Computed values

crystal; system; method; remark; ΔE_seg, most stable site, referenced to the like site in bulk RuAl (negative for binding) [eV]
Mo on the Al site at the Σ3 (111)[1-10] symmetric tilt grain boundary of CsCl-type RuAl; with 1.62 solute atoms per square nanometre; r²SCAN; "not checked against measurements; the solute's site lies off the boundary plane"; 0.51